compound & symmetry & system & method & remark & result \\
\hline
Ga$_3$PdMg$_2$ & P6$_3$/mmc & (10-10) surface, 13.6 Å film & PBEsol & - & E$_{surf}$ 0.76 J/m² \\
Ag$_3$Pd$_2$Pt & P-3m1 & neutral Ag on the Pt site ($\mathrm{Ag_{Pt}}$), 36-atom cell, from the pure elements & r²SCAN & - & formation energy -0.23 eV \\
SnGe$_3$Si$_2$N$_8$ & R-3m & B incorporated on the Si sublattice ($\mathrm{B_{Si}}$), 1 in 4 & MACE-MPA-0 (machine-learned potential) & - & ΔE$_{sub}$ 1.91 eV \\
InCo$_4$S$_8$ & F-43m & neutral In on the S site ($\mathrm{In_{S}}$) (4-fold site), 26-atom cell, from the pure elements & PBEsol & - & formation energy 1.43 eV \\
V4CP2N & P-3m1 & O substituting for N, 1 in 4 & PBEsol+DMFT & - & largest persistent d-electron local moment in the paramagnet 0.309 μB; maximum short-time (τ = 0) d-shell moment 1.840 μB \\
La2Pd6Ga & C2/m & - & r²SCAN & - & density of states N(E) averaged over approximately E$_F$ ± 0.4 eV 0.375 states/eV per atom \\
Cu$_2$PdHf$_2$ & P4/mbm & (1 0 0) surface, 13.6 Å film & PBEsol & - & E$_{surf}$ 2.06 J/m² \\
SnNbHf & I4/mmm & (0 0 1) surface, 22.7 Å film & r²SCAN+rVV10 & doubtful: it includes the strain energy of another functional's geometry & E$_{surf}$ 1.40 J/m² \\
HgSn3SbAs & P21/m & - & r²SCAN+D3(BJ)-ATM & - & V/N 26.5 A^3/atom \\
Bi$_2$Mn$_2$Ra & I4/mmm & - & LDA & - & density of states N(E) averaged over approximately E$_F$ ± 0.4 eV 0.453 states/eV per atom; maximum local spin moment 3.532 μB \\
Ni4ZnO5 & C2/m & (100) surface, 4.3 Å film & PBEsol+DMFT & not the ground state & largest persistent d-electron local moment in the paramagnet 1.823 μB; maximum short-time (τ = 0) d-shell moment 1.883 μB \\
LaAuSn & F-43m & - & r²SCAN & - & V/N 28.2 A^3/atom \\